| formula | symmetry | theory | average volume per atom [Å³ per atom] |
|---|---|---|---|
| Dy4Cr3Si6 | R-3m | PBE | 22.1 |